Relaxed structures from a DFT study of Sc(cyclo[C(CH2)CHCHCHCH])(MeCp)2 adsorbed on Sc/Si-terminated ScSi(010) (axes c < a < b)

They can include metastable forms and reference structures, such as a clean host or a free molecule. Learned potentials proposed many of the starting structures, and made any amorphous part.

A slab (C18H20Sc45Si44), relaxed in rev-vdW-DF2 with the first 44 atoms held:
127
Lattice="13.552 0 0 -4.034 11.804 0 0 0 27.5" pbc="T T F"
Sc 0.741 0.536 6
Sc 8.998 1.61 6
Sc 3.703 2.683 6
Sc 11.96 3.756 6
Sc 6.666 4.829 6
Sc 1.371 5.902 6
Sc 9.628 6.975 6
Sc 4.334 8.048 6
Sc -0.961 9.121 6
Sc 7.296 10.194 6
Sc 2.001 11.267 6
Si 3.388 0 6.562
Si 11.645 1.073 6.562
Si 6.35 2.146 6.562
Si 1.056 3.219 6.562
Si 9.313 4.292 6.562
Si 4.018 5.365 6.562
Si -1.276 6.439 6.562
Si 6.981 7.512 6.562
Si 1.686 8.585 6.562
Si 9.943 9.658 6.562
Si 4.649 10.731 6.562
Si 10.164 0 8.182
Si 4.869 1.073 8.182
Si -0.425 2.146 8.182
Si 7.832 3.219 8.182
Si 2.537 4.292 8.182
Si 10.794 5.365 8.182
Si 5.5 6.439 8.182
Si 0.205 7.512 8.182
Si 8.462 8.585 8.182
Si 3.167 9.658 8.182
Si -2.127 10.731 8.182
Sc 7.517 0.536 8.744
Sc 2.222 1.61 8.744
Sc 10.479 2.683 8.744
Sc 5.184 3.756 8.744
Sc -0.11 4.829 8.744
Sc 8.147 5.902 8.744
Sc 2.852 6.975 8.744
Sc -2.442 8.048 8.744
Sc 5.815 9.121 8.744
Sc 0.52 10.194 8.744
Sc 8.777 11.267 8.744
Sc 4.868 1.066 10.931
Sc -0.413 2.155 10.947
Sc 10.796 5.358 10.929
Sc 5.501 6.444 10.934
Sc 0.211 7.511 10.929
Sc 8.464 8.581 10.932
Sc 3.175 9.665 10.946
Sc -2.12 10.729 10.922
Sc 10.168 0.006 10.962
Sc 7.835 3.215 10.959
Sc 2.531 4.29 10.956
Si 7.529 0.546 11.519
Si 2.223 1.618 11.514
Si 10.484 2.676 11.514
Si 5.171 3.748 11.484
Si -0.1 4.828 11.504
Si 8.154 5.898 11.499
Si 2.85 6.972 11.495
Si -2.441 8.041 11.489
Si 5.821 9.13 11.501
Si 0.528 10.195 11.49
Si 8.784 11.268 11.479
Si 0.755 0.504 13.083
Si 11.961 3.78 13.073
Si 6.642 4.84 13.114
Si 7.318 10.208 13.14
Si 1.994 11.263 13.144
Si 9.035 1.61 13.241
Si 3.698 2.684 13.158
Si 1.372 5.892 13.153
Si 9.63 6.967 13.162
Si 4.336 8.055 13.167
Si -0.956 9.12 13.153
Sc 6.343 2.142 13.573
Sc 4.019 5.369 13.578
Sc -1.27 6.448 13.554
Sc 6.987 7.517 13.557
Sc 1.68 8.574 13.564
Sc 9.954 9.648 13.551
Sc -0.641 11.798 13.56
Sc 11.715 1.125 13.728
Sc 9.317 4.274 13.662
Sc 4.669 10.761 13.653
Sc 0.986 3.162 13.944
H 7.781 4.325 15.349
H 10.578 4.554 15.524
H 5.195 9.77 15.502
H 12.397 0.351 15.919
C 12.02 1.394 16.015
C -0.316 2.287 15.997
H 2.915 11.277 15.959
H 1.311 0.761 16.117
Sc 9.513 1.571 16.135
C 1.034 1.814 16.11
C -0.226 3.717 16.09
C 8.468 3.915 16.107
H -1.06 4.411 16.087
C 5.085 10.671 16.139
C 9.881 4.062 16.217
C 1.911 2.908 16.275
C 1.128 4.093 16.267
H 7.811 10.03 16.311
H 2.99 2.85 16.394
H 1.493 5.11 16.389
C 3.864 11.341 16.489
H 11.599 1.417 17.046
C 6.044 10.923 17.161
C 8.004 3.317 17.306
C 7.363 10.236 17.298
H 6.961 3.102 17.533
C 10.264 3.581 17.498
C 8.129 0.226 17.696
H 7.232 9.266 17.806
H 11.275 3.589 17.899
H 8.076 10.826 17.892
C 5.443 11.788 18.1
H 7.385 0.8 18.239
C 9.104 3.153 18.187
H 9.949 0.332 19.016
C 9.044 2.785 19.636
H 8.314 1.992 19.847
H 10.026 2.46 20.009
H 8.744 3.664 20.229

A slab (C18H20Sc45Si44), relaxed in rev-vdW-DF2 with the first 44 atoms held:
127
Lattice="13.552 0 0 -4.034 11.804 0 0 0 27.5" pbc="T T F"
Sc 0.741 0.536 6
Sc 8.998 1.61 6
Sc 3.703 2.683 6
Sc 11.96 3.756 6
Sc 6.666 4.829 6
Sc 1.371 5.902 6
Sc 9.628 6.975 6
Sc 4.334 8.048 6
Sc -0.961 9.121 6
Sc 7.296 10.194 6
Sc 2.001 11.267 6
Si 3.388 0 6.562
Si 11.645 1.073 6.562
Si 6.35 2.146 6.562
Si 1.056 3.219 6.562
Si 9.313 4.292 6.562
Si 4.018 5.365 6.562
Si -1.276 6.439 6.562
Si 6.981 7.512 6.562
Si 1.686 8.585 6.562
Si 9.943 9.658 6.562
Si 4.649 10.731 6.562
Si 10.164 0 8.182
Si 4.869 1.073 8.182
Si -0.425 2.146 8.182
Si 7.832 3.219 8.182
Si 2.537 4.292 8.182
Si 10.794 5.365 8.182
Si 5.5 6.439 8.182
Si 0.205 7.512 8.182
Si 8.462 8.585 8.182
Si 3.167 9.658 8.182
Si -2.127 10.731 8.182
Sc 7.517 0.536 8.744
Sc 2.222 1.61 8.744
Sc 10.479 2.683 8.744
Sc 5.184 3.756 8.744
Sc -0.11 4.829 8.744
Sc 8.147 5.902 8.744
Sc 2.852 6.975 8.744
Sc -2.442 8.048 8.744
Sc 5.815 9.121 8.744
Sc 0.52 10.194 8.744
Sc 8.777 11.267 8.744
Sc 10.179 0.003 10.95
Sc 4.861 1.071 10.923
Sc 7.83 3.228 10.913
Sc 2.529 4.293 10.937
Sc 10.788 5.362 10.935
Sc 0.209 7.503 10.948
Sc 8.46 8.589 10.929
Sc -2.123 10.726 10.934
Sc -0.436 2.137 10.956
Sc 5.489 6.444 10.96
Sc 3.172 9.653 10.963
Si 7.521 0.543 11.464
Si 2.207 1.603 11.491
Si 10.484 2.678 11.512
Si 5.172 3.753 11.479
Si -0.12 4.819 11.495
Si 8.143 5.91 11.491
Si 2.854 6.979 11.534
Si -2.44 8.045 11.496
Si 5.803 9.127 11.518
Si 0.526 10.185 11.498
Si 8.779 11.273 11.511
Si 8.972 1.621 13.082
Si 6.668 4.811 13.102
Si 7.322 10.173 13.087
Si 2.019 11.295 13.096
Si 0.734 0.533 13.154
Si 3.695 2.677 13.152
Si 11.953 3.74 13.158
Si 1.363 5.874 13.156
Si 9.619 6.973 13.166
Si 4.339 8.065 13.246
Si -0.953 9.116 13.162
Sc 6.346 2.151 13.536
Sc 3.389 0.002 13.553
Sc 1.047 3.207 13.579
Sc 9.298 4.286 13.555
Sc 4.025 5.345 13.615
Sc -1.293 6.421 13.564
Sc 6.97 7.525 13.62
Sc 9.956 9.652 13.561
Sc 1.709 8.596 13.685
Sc 4.726 10.767 13.751
Sc 11.569 1.013 13.943
H 6.973 6.212 15.339
H 1.623 10.124 15.344
H 1.237 7.318 15.48
H 5.208 4.424 15.649
C 10.345 0.006 16
C 5.108 10.908 16.038
C 10.292 1.436 16.115
H 9.369 2.013 16.129
H 3.602 5.11 16.116
C 6.408 6.822 16.07
Sc 4.323 8.447 16.124
C 1.984 9.403 16.096
H 8.109 10.467 16.067
C 7.703 11.473 16.083
H 4.214 11.569 16.068
C 1.768 7.99 16.177
C 12.497 0.849 16.264
C 11.597 1.949 16.277
H 0.025 0.895 16.384
H 11.862 2.996 16.402
C 4.65 4.95 16.45
H 7.659 8.635 16.442
C 6.838 7.992 16.744
C 5.352 6.222 16.825
H 5.103 10.396 17.027
H 1.662 5.464 17.203
H 4.573 4.239 17.288
C 2.542 9.813 17.335
C 2.176 7.542 17.455
H 2.808 10.831 17.604
C 6.054 8.131 17.913
C 1.889 6.18 18.008
C 5.171 7.017 17.979
C 2.666 8.677 18.159
H 2.711 5.768 18.611
H 1.003 6.221 18.663
H 6.153 8.919 18.657
H 4.492 6.803 18.797
H 3.05 8.676 19.177

A slab (C18H20Sc45Si44), relaxed in rev-vdW-DF2 with the first 44 atoms held:
127
Lattice="13.552 0 0 -4.034 11.804 0 0 0 27.5" pbc="T T F"
Sc 0.741 0.536 6
Sc 8.998 1.61 6
Sc 3.703 2.683 6
Sc 11.96 3.756 6
Sc 6.666 4.829 6
Sc 1.371 5.902 6
Sc 9.628 6.975 6
Sc 4.334 8.048 6
Sc -0.961 9.121 6
Sc 7.296 10.194 6
Sc 2.001 11.267 6
Si 3.388 0 6.562
Si 11.645 1.073 6.562
Si 6.35 2.146 6.562
Si 1.056 3.219 6.562
Si 9.313 4.292 6.562
Si 4.018 5.365 6.562
Si -1.276 6.439 6.562
Si 6.981 7.512 6.562
Si 1.686 8.585 6.562
Si 9.943 9.658 6.562
Si 4.649 10.731 6.562
Si 10.164 0 8.182
Si 4.869 1.073 8.182
Si -0.425 2.146 8.182
Si 7.832 3.219 8.182
Si 2.537 4.292 8.182
Si 10.794 5.365 8.182
Si 5.5 6.439 8.182
Si 0.205 7.512 8.182
Si 8.462 8.585 8.182
Si 3.167 9.658 8.182
Si -2.127 10.731 8.182
Sc 7.517 0.536 8.744
Sc 2.222 1.61 8.744
Sc 10.479 2.683 8.744
Sc 5.184 3.756 8.744
Sc -0.11 4.829 8.744
Sc 8.147 5.902 8.744
Sc 2.852 6.975 8.744
Sc -2.442 8.048 8.744
Sc 5.815 9.121 8.744
Sc 0.52 10.194 8.744
Sc 8.777 11.267 8.744
Sc 10.164 0 10.929
Sc 4.867 1.072 10.932
Sc -0.428 2.145 10.92
Sc 5.506 6.44 10.938
Sc 8.462 8.584 10.928
Sc 3.173 9.659 10.935
Sc -2.129 10.73 10.934
Sc 7.834 3.229 10.959
Sc 2.538 4.297 10.954
Sc 10.784 5.36 10.953
Sc 0.2 7.505 10.954
Si 7.522 0.546 11.487
Si 2.221 1.611 11.487
Si 10.469 2.686 11.504
Si 5.195 3.765 11.502
Si -0.116 4.837 11.505
Si 8.147 5.894 11.528
Si 2.852 6.969 11.511
Si -2.445 8.042 11.494
Si 5.813 9.116 11.494
Si 0.516 10.188 11.496
Si 8.777 11.272 11.492
Si 8.996 1.612 13.138
Si 3.715 2.666 13.113
Si 11.978 3.727 13.071
Si 9.629 6.995 13.112
Si -0.975 9.102 13.147
Si 2.005 11.272 13.149
Si 0.74 0.548 13.161
Si 6.663 4.83 13.175
Si 1.346 5.916 13.198
Si 4.349 8.051 13.159
Si 7.296 10.199 13.156
Sc 11.645 1.074 13.562
Sc 6.351 2.144 13.579
Sc 1.049 3.238 13.605
Sc 3.99 5.369 13.646
Sc 6.983 7.522 13.568
Sc 1.693 8.568 13.592
Sc 9.938 9.667 13.557
Sc 4.658 10.742 13.559
Sc -0.649 11.799 13.556
Sc -1.311 6.355 13.777
Sc 9.389 4.319 13.935
H 1.458 9.625 15.413
H 1.991 2.646 15.456
H 4.093 4.189 15.52
H 11.403 2.865 16.003
C 1.979 3.609 16.009
C 10.604 3.602 16.027
C 10.803 5.024 16.012
C -1.482 5.819 16.049
Sc 1.273 6.104 16.044
C 3.163 4.448 16.067
C 9.492 5.592 16.142
C 1.398 8.728 16.067
C 9.226 3.321 16.214
H 9.292 6.66 16.195
H 8.789 2.331 16.312
C 8.535 4.559 16.275
H 7.464 4.692 16.416
H -1.758 6.822 16.412
H -0.802 8.68 16.396
H 3.542 8.388 16.645
C 0.189 8.399 16.744
H -0.811 5.391 16.828
H -0.245 2.28 16.858
C 2.484 8.265 16.873
C 1.274 3.748 17.241
C 3.152 5.083 17.335
C 0.113 2.913 17.683
H 3.92 5.759 17.704
C 0.506 7.717 17.941
H -0.738 3.509 18.045
C 1.983 4.68 18.03
C 1.931 7.66 18.014
H 0.421 2.246 18.504
H -1.439 7.057 18.621
H 2.493 7.23 18.839
H 1.689 4.998 19.029
C -0.447 7.306 19.023
H -0.083 6.433 19.584
H -0.58 8.126 19.749

A slab (C18H20Sc45Si44), relaxed in rev-vdW-DF2 with the first 44 atoms held:
127
Lattice="13.552 0 0 -4.034 11.804 0 0 0 27.5" pbc="T T F"
Sc 0.741 0.536 6
Sc 8.998 1.61 6
Sc 3.703 2.683 6
Sc 11.96 3.756 6
Sc 6.666 4.829 6
Sc 1.371 5.902 6
Sc 9.628 6.975 6
Sc 4.334 8.048 6
Sc -0.961 9.121 6
Sc 7.296 10.194 6
Sc 2.001 11.267 6
Si 3.388 0 6.562
Si 11.645 1.073 6.562
Si 6.35 2.146 6.562
Si 1.056 3.219 6.562
Si 9.313 4.292 6.562
Si 4.018 5.365 6.562
Si -1.276 6.439 6.562
Si 6.981 7.512 6.562
Si 1.686 8.585 6.562
Si 9.943 9.658 6.562
Si 4.649 10.731 6.562
Si 10.164 0 8.182
Si 4.869 1.073 8.182
Si -0.425 2.146 8.182
Si 7.832 3.219 8.182
Si 2.537 4.292 8.182
Si 10.794 5.365 8.182
Si 5.5 6.439 8.182
Si 0.205 7.512 8.182
Si 8.462 8.585 8.182
Si 3.167 9.658 8.182
Si -2.127 10.731 8.182
Sc 7.517 0.536 8.744
Sc 2.222 1.61 8.744
Sc 10.479 2.683 8.744
Sc 5.184 3.756 8.744
Sc -0.11 4.829 8.744
Sc 8.147 5.902 8.744
Sc 2.852 6.975 8.744
Sc -2.442 8.048 8.744
Sc 5.815 9.121 8.744
Sc 0.52 10.194 8.744
Sc 8.777 11.267 8.744
Sc 10.16 0.002 10.941
Sc 4.868 1.068 10.935
Sc 7.832 3.212 10.944
Sc 2.542 4.296 10.918
Sc 5.508 6.438 10.932
Sc 8.46 8.585 10.933
Sc -2.128 10.732 10.919
Sc -0.433 2.149 10.952
Sc 10.801 5.364 10.958
Sc 0.215 7.515 10.952
Sc 3.159 9.652 10.956
Si 7.511 0.526 11.5
Si 2.223 1.614 11.483
Si 10.482 2.684 11.52
Si 5.185 3.755 11.493
Si -0.116 4.836 11.507
Si 8.16 5.899 11.498
Si 2.858 6.982 11.504
Si -2.437 8.047 11.488
Si 5.808 9.122 11.492
Si 0.525 10.186 11.521
Si 8.769 11.269 11.493
Si 0.754 0.526 13.098
Si 1.398 5.87 13.066
Si 9.658 6.981 13.132
Si 4.334 8.047 13.143
Si -0.983 9.122 13.108
Si 8.989 1.592 13.161
Si 3.695 2.685 13.16
Si 11.954 3.784 13.201
Si 6.667 4.829 13.151
Si 7.29 10.208 13.175
Si 1.997 11.249 13.164
Sc 6.984 7.518 13.549
Sc 3.374 -0.001 13.555
Sc 11.66 1.104 13.648
Sc 6.336 2.133 13.562
Sc 1.042 3.232 13.605
Sc 9.327 4.291 13.642
Sc 4.025 5.365 13.565
Sc 9.942 9.668 13.551
Sc 4.642 10.723 13.586
Sc -1.173 6.438 13.793
Sc 1.624 8.504 13.931
H 12.861 0.647 15.448
H 8.484 5.216 15.408
H 1.391 2.216 15.472
C 12.866 1.593 16.029
C 0.457 2.492 16.01
Sc 11.855 3.893 16.05
H 2.43 6.156 16.013
C 1.942 7.129 16.027
C 0.52 7.33 16.009
H 10.072 7.607 16.023
C 9.275 4.819 16.076
C -0.586 6.323 16.076
C 0.335 8.746 16.135
H 8.861 2.599 16.151
C 2.591 8.375 16.215
H -0.636 9.235 16.184
H 3.664 8.521 16.317
C 1.59 9.382 16.272
H 1.757 10.447 16.412
C 9.339 3.476 16.585
H -1.422 6.818 16.583
H -0.256 5.504 16.754
H 2.359 4.209 16.947
C 9.926 5.682 17.004
C 9.848 7.175 17.015
C 12.254 1.735 17.297
C 0.515 3.157 17.274
H 8.825 7.492 17.28
H 11.395 1.163 17.635
C 10.059 3.525 17.792
C 1.653 3.997 17.763
H 10.529 7.612 17.76
C -0.589 2.715 18.037
C 10.463 4.872 18.026
H 1.333 4.96 18.191
H 10.219 2.696 18.47
H 2.209 3.458 18.547
H 11.006 5.237 18.897
H -0.831 3.058 19.042
